Simulation summary

Q: What does r2SCAN on r2SCAN+rVV10 geometries give for a C atom (in C7H5CoO2; bonded to O and Co, and to N of the surface) of reacted CoCp(CO)2 (turned into C7H7CoNO2 (with NH2 from the slab, on Hf)) on aminated monoclinic HfO2(001) with 3.8 × 10¹⁴ cm⁻² bridging NH2 and 3.8 × 10¹⁴ cm⁻² bridging OH (coverage 0.95 per nm²) (remark: the surface is metastable, as it has a lower form; other products may be lower; less sure, as electrons probably drifted into a level that the hole pulls down)?
A: The Bader charge on core-ionised C, counting the hole's positive charge is 0.19 e and the adsorbate Bader electron gain in the core-hole state (overstates charge transfer) is 0.87.

Task: estimate the r2SCAN on r2SCAN+rVV10 geometries result for a C atom (bonded to 4 F) of intact adsorbed CF4 on bare monoclinic ZrO2(-111) (coverage 0.75 per nm²) (remark: less sure, as electrons probably drifted into a level that the hole pulls down).
Answer: Bader charge on core-ionised C, counting the hole's positive charge 1.54 e and adsorbate Bader electron gain in the core-hole state (overstates charge transfer) 0.11

Task: estimate the r2SCAN on r2SCAN+rVV10 geometries result for a C atom (in CH3Cl2Si; bonded to 3 H and Si) of reacted SiMeCl3 (split into CH3Cl2Si (on Ti) and Cl (on Ti)) on clean TiN(100) (coverage 0.86 per nm²) (remark: other products may be lower; the hole is probably overscreened in this small cell; a charge-transfer final state, so the main line may lie higher).
Answer: Bader charge on core-ionised C, counting the hole's positive charge -1.38 e and adsorbate Bader electron gain in the core-hole state (overstates charge transfer) 0.51

Q: What does r2SCAN on r2SCAN+rVV10 geometries give for a C atom (bonded to H and 2 C, and to 2 W of the surface; one of 3 alike) of intact adsorbed HfCp(NMe2)3 on uncovered (110) face of tungsten (coverage 0.88 per nm²) (remark: partly dissociated, with a bond stretched by over 18%)?
A: The Bader charge on C in the ground state is -0.37 e, the Bader charge on core-ionised C, counting the hole's positive charge is -1.20 e, the adsorbate Bader electron gain in the core-hole state (overstates charge transfer) is 0.85 and the range of initial-state C 1s core-level shifts among like atoms (max − min) is 0.07 eV.